DFT results

PBEsol+SOC predicts that the (100) surface of BaAgSn (P4/nmm) (7.3 Å film) (remark: doubtful) has a density of states within about 0.2 eV of the Fermi energy of 0.812 states/eV per atom. DFT (r2SCAN) gives a (110) film of ZrPtZnIn (about 9 Å thick, with Sn for the outermost In) (remark: doubtful) a density of states within about 0.2 eV of the Fermi energy of 0.218 states/eV per atom. TASK gives SrPd2InSn (P4/nmm) a density of states within about 0.2 eV of the Fermi energy of 0.479 states/eV per atom. r²SCAN+rVV10 gives a Co2Pt6Ni(010) slab (Fmmm) (11.2 Å film) a density of states within about 0.2 eV of the Fermi energy of 0.855 states/eV per atom, a spin polarisation of the electronic states near the Fermi level of -50.68 % and a max. atomic spin moment m_s of 2.256 Bohr magnetons. DFT (r2SCAN) gives YbAu3 (Pmmn) (remark: doubtful) a density of states within about 0.2 eV of the Fermi energy of 0.275 states/eV per atom. DFT (PBEsol) gives a VCo2NiSi5(11-20) slab (P3m1) (5.6 Å film) (remark: doubtful: the cells may differ in a second way, such as a distortion that only some of them made, so their differences needn't come from the stated change) a density of states within about 0.2 eV of the Fermi energy of 0.676 states/eV per atom. DFT (r2SCAN) predicts that a Sc5CuZn4(110) slab (P4/mmm) (9.3 Å film) has a density of states within about 0.2 eV of the Fermi energy of 0.993 states/eV per atom. hybrid DFT (HSE06) gives an In2Te(100) slab (Cmcm) (4.3 Å film) (remark: doubtful) a density of states within about 0.2 eV of the Fermi energy of 0.269 states/eV per atom. DFT-LDA gives a (010) surface slab of Ni2SnSb (about 10 Å thick (on the ordered crystal's own axes), with Ge for the outermost Sn) a density of states within about 0.2 eV of the Fermi energy of 0.511 states/eV per atom. r²SCAN+D3(BJ) gives a Ca3YZr2N6(010) slab (C2/m) (10.0 Å film) a density of states within about 0.2 eV of the Fermi energy of 0.608 states/eV per atom. optB88-vdW predicts that an Y2Ge3(001) slab (Immm) (12.5 Å film) has a density of states within about 0.2 eV of the Fermi energy of 0.563 states/eV per atom. DFT (PBEsol) predicts that a Sc3P2(010) slab (Pnma) (3.7 Å film) has a density of states within about 0.2 eV of the Fermi energy of 1.726 states/eV per atom. vdW-DF-C09 predicts that a Pt6Ag5(100) slab (C2/m) (22.1 Å film) has a density of states within about 0.2 eV of the Fermi energy of 0.758 states/eV per atom. r²SCAN+rVV10 gives a MnPt7Si2(100) slab (I4/mmm) (3.9 Å film) (remark: not the ground state) a density of states within about 0.2 eV of the Fermi energy of 0.397 states/eV per atom, a spin polarisation of the electronic states near the Fermi level of -9.67 % and a max. atomic spin moment m_s of 4.290 Bohr magnetons. DFT-LDA gives Ti2V2C3 (C2/m) a density of states within about 0.2 eV of the Fermi energy of 0.406 states/eV per atom. DFT (PBEsol) gives a (11-20) film of SrAl (about 9 Å thick, with Sn for the outermost Al) a density of states within about 0.2 eV of the Fermi energy of 0.573 states/eV per atom. DFT (r2SCAN) predicts that a Ba2IrNiZn6(11-20) slab (R-3m) (9.9 Å film) has a density of states within about 0.2 eV of the Fermi energy of 0.434 states/eV per atom. optB86b-vdW predicts that a (10-11) surface slab of Al (about 11 Å thick, with In for the outermost Al) has a density of states within about 0.2 eV of the Fermi energy of 0.504 states/eV per atom. HISS predicts that a Hf5Rh4Cu(110) slab (P4/mmm) (9.2 Å film) has a density of states within about 0.2 eV of the Fermi energy of 0.430 states/eV per atom. DFT (r2SCAN) predicts that a CaVGe3(10-10) slab (P6_3/mmc) (5.3 Å film) (remark: doubtful) has a density of states within about 0.2 eV of the Fermi energy of 0.427 states/eV per atom. DFT (r2SCAN) gives the (110) surface of AuZn4Ga (P4/mmm) (7.3 Å film) (remark: doubtful) a density of states within about 0.2 eV of the Fermi energy of 0.233 states/eV per atom. r²SCAN+SOC gives HfTiAuCu (P4mm) a density of states within about 0.2 eV of the Fermi energy of 0.495 states/eV per atom and a ⟨v_F⟩ of 4.307 10⁵ m/s. DFT (PBEsol) gives Pd3AuZn4 (P4/mmm) a density of states within about 0.2 eV of the Fermi energy of 0.281 states/eV per atom. DFT (r2SCAN) predicts that a Sc5RhAg4(101) slab (P4/mmm) (6.5 Å film) (remark: doubtful) has a density of states within about 0.2 eV of the Fermi energy of 0.818 states/eV per atom. DFT (PBEsol) gives a LaIr2Ge2(100) slab (P4/nmm) (4.3 Å film) a density of states within about 0.2 eV of the Fermi energy of 0.648 states/eV per atom. DFT (PBEsol) predicts that MnFe3Ni (R3m) (remark: doubtful) has a density of states within about 0.2 eV of the Fermi energy of 1.479 states/eV per atom, a spin polarisation of the electronic states near the Fermi level of 1.80 % and a max. atomic spin moment m_s of 1.383 Bohr magnetons. TASK gives a Rb2TcBr2I4(001) slab (C2/m) (18.9 Å film) a density of states within about 0.2 eV of the Fermi energy of 1.437 states/eV per atom. HSEsol predicts that a V3Rh2Pt(110) slab (P4/mmm) (5.7 Å film) has a density of states within about 0.2 eV of the Fermi energy of 0.746 states/eV per atom. DFT (PBEsol) gives a BaRuRhP2(100) slab (I-4m2) (4.0 Å film) (remark: doubtful) a density of states within about 0.2 eV of the Fermi energy of 0.661 states/eV per atom. HSE12s predicts that the (110) surface of V2CoPd (P4/mmm) (5.5 Å film) has a density of states within about 0.2 eV of the Fermi energy of 0.606 states/eV per atom. DFT (PBEsol) gives Ti3GaC (C2/m) a density of states within about 0.2 eV of the Fermi energy of 0.812 states/eV per atom, an arithmetic mean of the Voigt and Reuss shear moduli of 95.24 GPa, a Hill-averaged Young's modulus of 235.2 GPa, a Voigt-Reuss-Hill Poisson ratio ν_VRH of 0.234, a polycrystalline longitudinal elastic wave velocity v_l of 7.140 km/s and a speed of sound (shear waves, polycrystal) of 4.205 km/s. rev-vdW-DF2 gives a La2Pd6Zn(10-11) slab (P-3m1) (7.6 Å film) a density of states within about 0.2 eV of the Fermi energy of 0.318 states/eV per atom.